DFT results

| Crystal | Symmetry | Method | Formation energy per atom [eV atom⁻¹] | measured |
|---|---|---|---|---|
| orthorhombic TlCrO3 | #62 | HSE06 | -1.4 | - |
| hexagonal Pd2Sn3 | #194 | r²SCAN | -0.4 | - |
| PbSb2O6-type SrSb2O6 | P-31m | r²SCAN | -2.1 | - |
| marcasite-type osmium diphosphide | - | HSE06 | -0.7 | formation enthalpy = -33 kcal/mol (298 K) |
| tetragonal K2AlH5 | #123 | r²SCAN | -0.3 | - |
| perovskite NaWO3 | - | r²SCAN | -2.3 | - |
| hexagonal YRu3B2 | #191 | r²SCAN | -0.5 | - |
| hexagonal Li3FeSi2O7 | #173 | r²SCAN | -2.5 | - |
| tetragonal FeSbO4 (iron(III) antimonate) | #109 | HSE06 | -1.6 | - |
| orthorhombic Co3Ni13 | #38 | r²SCAN | 0.0 | - |
| tetragonal Zn2GeS4 | #82 | r²SCAN | -0.7 | - |
| orthorhombic ZrPt2Cu | #59 | r²SCAN | -0.9 | - |